Calculated properties

LaAg3Zn2 in P63/mmc, Zr on the La site (ZrLa), 1 out of 6 by DFT-PBEsol => density of states within about 0.4 eV of the Fermi level 0.458 states/eV per atom
CrCo2Zn2 in I4/mmm, neutral Co-on-Cr antisite defect (CoCr), 25-atom supercell by DFT-PBEsol => density of states within about 0.4 eV of the Fermi level 0.801 states/eV per atom
Ge3BiGaTe6 in Cm by rVV10 => density of states within about 0.4 eV of the Fermi level 0.372 states/eV per atom
Ti2Ni in Fd-3m, W on the Ti site (WTi) (6-fold site), 1 out of 16 by hybrid DFT (HSE06) => density of states within about 0.4 eV of the Fermi level 0.630 states/eV per atom
Zr8Zn4In3Ga in Immm by SOGGA => density of states within about 0.4 eV of the Fermi level 0.734 states/eV per atom
Zr3SSe3Te2 in Cm by rev-vdW-DF2 => density of states within about 0.4 eV of the Fermi level 0.223 states/eV per atom
CrMn2C in Cmcm, neutral C vacancy, 24-atom cell by DFT-PBEsol => density of states within about 0.4 eV of the Fermi level 0.991 states/eV per atom
Ti5Co3 in P4/mmm, W substituting for Ti (site 1 of 3), 1 in 20 by OFR2 => density of states within about 0.4 eV of the Fermi level 0.841 states/eV per atom, spin polarisation near the Fermi level 19.09 %, largest spin moment on one atom 0.970 μB